Computed values

Compound & Symmetry & Functional & Result \\
\hline
FeNi6 & No. 148 & MACE-MPA-0 (machine-learned potential) & Hill shear modulus 93.17 GPa; VRH Young's modulus 242.4 GPa; elastic constant C11 358.2 GPa; elastic constant C12 140.9 GPa; elastic constant C13 113.3 GPa; elastic constant C33 377.1 GPa \\
PdZrAs2 & P4/nmm & DFT (PBEsol) & ΔEf -0.80 eV atom⁻¹ \\